With revPBE, we obtain for a (110) slab of rock-salt TaC (Fm3̄m) (15.7 Å thick film) (remark: doubtful: it includes the strain energy of another functional's geometry) a γ_surf of 3.00 J/m^2. Experiment gives TaC (phase not stated) a mean surface energy of 1.29 J/m² (1373 K).
Calculations on the (10-10) surface of LiMg2 (R32) (6.3 Å film) with DFT-LDA (remark: doubtful: it includes the strain energy of another functional's geometry) yield a γ_surf of 0.83 J/m^2.
Calculations on a (101̄0) slab of PbMg₂ (P3̄m1) (14.7 Å thick film) with GGA-PBEsol yield a γ_surf of 0.63 J/m^2.
With DFT-LDA, we obtain for a (0001) slab of CuAl₂ (P3̄m1) (18.7 Å thick film) (remark: doubtful: it includes the strain energy of another functional's geometry) a γ_surf of 1.45 J/m^2.
Calculations on a (010) slab of ordered Ga₀.₅Al₀.₅As (Cm) (10.1 Å thick film) with DFT-LDA (remark: doubtful: it includes the strain energy of another functional's geometry) yield a γ_surf of 0.87 J/m^2.
With PET-OMAD-S (machine-learned potential), we obtain for the (001) surface of Ag (Fm-3m) (6.2 Å film) a γ_surf of 1.17 J/m^2. Experiment gives Ag (Fm-3m) a mean surface energy of 1.14 J/m² (crystal-vapour).
Calculations on a (112̄0) slab of AlGaNP (P3m1) (7.0 Å thick film) with PET-OMat-S+D3(BJ) (machine-learned potential) yield a γ_surf of 0.70 J/m^2.
With MACE-MPA-0 (machine-learned potential), we obtain for the (001) surface of ZnSnO3 (C2/m) (5.8 Å film) a γ_surf of 0.66 J/m^2.
With rigid-ion Morse (force field), we obtain for a (010) slab of ordered Sn₀.₅Si₀.₅O₂ (P2₁2₁2) (9.8 Å thick film) a γ_surf of 1.61 J/m^2.
With GGA-PBE, we obtain for the (111) surface of Mg3Cd (Pm-3m) (12.5 Å film) (remark: doubtful: it includes the strain energy of another functional's geometry) a γ_surf of 0.47 J/m^2.
With EAM (force field), we obtain for a (112̄0) slab of NiPtFe (P3m1) (6.7 Å thick film) a γ_surf of 2.46 J/m^2.
With PET-OMAD-S (machine-learned potential), we obtain for a (112̄0) slab of MoHfN₂ (P6̄m2) (4.5 Å thick film) a γ_surf of 1.77 J/m^2.
Calculations on a (100) slab of ordered Hf₀.₈Ti₀.₂C (C2/m) (18.6 Å thick film) with GGA-PBEsol yield a γ_surf of 4.29 J/m^2.
Calculations on a (100) slab of VTiGe₂ (Imm2) (4.8 Å thick film) with GGA-PBE (remark: doubtful: it includes the strain energy of another functional's geometry) yield a γ_surf of 1.54 J/m^2.
Calculations on the (111) surface of fluorite-type CoSi2 (Fm-3m) (12.4 Å film) with vdW-DF (remark: doubtful: it includes the strain energy of another functional's geometry) yield a γ_surf of 1.38 J/m^2.
With PW91, we obtain for a (112̄0) slab of Al₄AuPd (R3̄m) (6.4 Å thick film) (remark: doubtful: it includes the strain energy of another functional's geometry) a γ_surf of 1.18 J/m^2.